First-principles data

Calculations on MgScIrCu (space group F-43m) with HSE12s yield an atomic volume of 16.0 Å³/atom. With r2SCAN+D3(BJ), we obtain for Na2CdSiSe4 (space group I-4) a total (electronic + ionic) dielectric constant of 8.7. With B1WC, we obtain for germanium carbide (space group P42/mnm, tetragonal) (constrained to the SiC lattice) a calculated minimum vertical band gap of 3.542 eV. Calculations on germanium oxide (space group C2/c, monoclinic) with r²SCAN yield a highest phonon frequency at q = 0 for the cell used in the calculation of 1081 cm-1. With PET-OMAD-S (machine-learned potential), we obtain for NaLiSrBr4 (space group Cm, monoclinic) (at p = 2 GPa) a frequency of the lowest Γ-point optical mode (negative values denote imaginary frequencies) of 38.14 cm-1. With PET-OMat-S (machine-learned potential), we obtain for Zn2SnGeP4 (space group I-4) an enthalpy of formation of -0.21 eV atom⁻¹. Calculations on Au7Sn (space group Fm-3m, cubic) with r2SCAN-L yield an enthalpy of formation of 0.01 eV atom⁻¹. Calculations on Ag2Sc2S3Se (space group C2, monoclinic) with GW (G₀W₀@HSE06) yield a calculated energy gap of 3.26 eV. With PET-MAD-S 1.6 (machine-learned potential), we obtain for IrRhPt10 (space group C2/m) (+4.5% biaxial strain in the (001) plane) an atomic volume of 15.5 Å³/atom. With PET-MAD-S 1.6+D3(BJ) (machine-learned potential), we obtain for c-titanium disulphide (-2.25% (110) biaxial strain, out-of-plane dimension fixed) an energy difference ΔE with respect to the unstrained lattice of 8.736 meV/atom and a mean in-plane normal stress in the tension-positive convention of -3.397 GPa. With HSE, we obtain for PrNiSi2 (space group Amm2, orthorhombic) a net spin moment of 0.53 μB/atom. With GGA-PBEsol, we obtain for TiC (space group P-6m2) an enthalpy of formation of -0.22 eV atom⁻¹. Experiment gives TiC (NaCl type, Fm-3m) a formation enthalpy of -185 kJ/mol (298 K). Calculations on In2Al2PAs3 (space group P3m1) (+1.2% biaxial strain in the (10-10) plane) with PET-MAD-S 1.6 (machine-learned potential) (remark: without LO-TO splitting) yield a top zone-centre optical mode of 416 cm-1. Calculations on Cu3Ni3Sn2 (space group Fmmm, orthorhombic) with GGA-PBEsol yield an atomic volume of 13.0 Å³/atom. Calculations on ordered Ba0.5Ca0.5 (space group Cmmm, orthorhombic) with r²SCAN yield a DOS near EF (about ±0.2 eV) of 1.303 states/eV per atom, an average Fermi velocity of 2.743 10⁵ m/s and a free-carrier plasma energy averaged over all directions of 2.482 eV. With HSE, we obtain for LaFe2C2 (space group I4/mmm, tetragonal) (ε_biax = +3% in the (001) plane) an atomic volume of 12.6 Å³/atom.